| Crystal | Case | Theory | Remark | E_form per adsorbate (mean, 2.2 nm⁻², O2(g) reference) [eV] | E_form per adsorbate (mean, 4.4 nm⁻², O2(g) reference) [eV] | E_form per adsorbate (mean, 6.6 nm⁻², O2(g) reference) [eV] | E_form per adsorbate (mean, 8.8 nm⁻², O2(g) reference) [eV] | E_form per adsorbate (mean, 11.0 nm⁻², O2(g) reference) [eV] | E_form per adsorbate (mean, 13.2 nm⁻², O2(g) reference) [eV] |
|---|---|---|---|---|---|---|---|---|---|
| an adlayer of atomic O on Si-terminated C54-TiSi2(111) | 1.36 nm² cell | RPBE//rev-vdW-DF2 | not checked against measurements; the surface itself rearranges; lies above a mixture of thinner and denser layers in rev-vdW-DF2 | -3.13 | -3.12 | -3.26 | -3.20 | -3.19 | -3.27 |